Calculated properties

- BaTiO3 [P2_1/m]: LC-ωPBE theoretical direct band gap 11.24 eV; vs expt.: BaTiO3 (P4mm): smallest direct gap 3.05 eV (298 K, optical absorption)
- CsRbLi4Cl6 [C2/m]: DD-RSH-CAM theoretical direct band gap 8.740 eV
- NbRhGe [F-43m]: revM11 theoretical direct band gap 6.377 eV
- 15R-SiC [R3m], at 5 GPa: PBEsol theoretical direct band gap 3.152 eV; vs expt.: SiC (3C, F-43m) at ambient pressure: smallest direct gap 6.0 eV (298 K)
- ZrV2O4 [Imma]: HSE06 theoretical direct band gap 2.960 eV, largest single-site spin moment (m_max) 2.241 μ_B
- ordered Ge0.25Si0.75O2 [Cmmm]: PBEsol0 theoretical direct band gap 6.877 eV
- SiGe [Pmma]: HISS theoretical direct band gap 1.410 eV
- stannite Cu2ZnSiTe4 [I-42m]: r2SCAN0 theoretical direct band gap 1.919 eV; vs expt.: band gap 1.47 eV (tetragonal)